First-principles data

Within rev-vdW-DF2, RuCl4 adsorbed on Ru(0001) precovered with 13.8 Al per nm² (1.02 nm² cell) (remark: this method missed its lab check on clean surfaces; it may split as it lands) is found to have a coverage-induced change in adsorption energy from the clean surface (positive if weaker) of 0.32 eV.

MoO2(acac)2 adsorbed on Mo(110) precovered with 1.7 acac per nm² (1.75 nm² cell, acac: acetylacetonate) was studied in rev-vdW-DF2 (remark: this method missed its lab check on clean surfaces; an adsorbed state may be short-lived; the search may have missed a lower arrangement of the layer), where its coverage-induced change in adsorption energy from the clean surface (positive if weaker) equals 0.56 eV.